First-principles data

m-zirconium dioxide, Ti(Zr)–Y(Zr), defect charge of -1
functional: r2SCAN
remark: such values missed their lab check
initial-state O 1s BE shift vs. pristine bulk (one atom, 0.7 Å from defect center): 0.07 eV
initial-state O 1s BE shift vs. pristine bulk (one atom, 2.3 Å from defect center): 0.02 eV
initial-state O 1s BE shift vs. pristine bulk (one atom, 2.4 Å from defect center): 0.09 eV
initial-state O 1s BE shift vs. pristine bulk (one atom, 2.5 Å from defect center): -0.34 eV
initial-state O 1s core-level binding-energy shift relative to the perfect crystal (single atom 3.0 Å from the defect center, lower value of the 2 inequivalent sites at that distance): -0.51 eV
initial-state chemical shift of the oxygen 1s binding energy, referenced to the perfect lattice, for the atom with the higher value of 2 distinct kinds lying 3.0 Å from the centre of the defect: -0.25 eV

α-Al2O3 (R-3c), Ga on Al's site next to Ga on Al's site, charge 0
functional: r2SCAN
remark: such values missed their lab check
initial-state O 1s core-level shift (CLS) in binding energy vs. pristine bulk, mean over 3 atoms 1.5 Å from the defect centre: 0.03 eV
initial-state O 1s core-level shift (CLS) in binding energy vs. pristine bulk, mean over 6 atoms 2.8 Å from the defect centre: 0.18 eV

hafnon (hafnium orthosilicate), N(O)–H(i), defect charge of +2
functional: r2SCAN
remark: such values missed their lab check
initial-state O 1s BE shift vs. pristine bulk (one atom, 2.7 Å from defect center): 1.07 eV
initial-state O 1s BE shift vs. pristine bulk (one atom, 2.8 Å from defect center): 0.95 eV
initial-state Si 2p BE shift vs. pristine bulk (one atom, 2.9 Å from defect center): 0.60 eV
initial-state Si 2p BE shift vs. pristine bulk (one atom, 3.1 Å from defect center): 1.24 eV
initial-state O 1s BE shift vs. pristine bulk (one atom, 3.1 Å from defect center): 0.87 eV
initial-state O 1s BE shift vs. pristine bulk (one atom, 3.3 Å from defect center): 0.68 eV

monoclinic hafnia, Vac(Hf)–Li(i), defect charge of -1
functional: r2SCAN
remark: such values missed their lab check
initial-state O 1s BE shift vs. pristine bulk (one atom, 2.6 Å from defect center): -0.77 eV
initial-state O 1s core-level binding-energy shift relative to the perfect crystal (single atom 3.5 Å from the defect center, lower value of the 2 inequivalent sites at that distance): -0.22 eV
initial-state chemical shift of the oxygen 1s binding energy, referenced to the perfect lattice, for the atom with the higher value of 2 distinct kinds lying 3.5 Å from the centre of the defect: -0.13 eV
initial-state O 1s core-level shift (CLS) in binding energy vs. pristine bulk, mean over 2 atoms 3.6 Å from the defect centre: -0.29 eV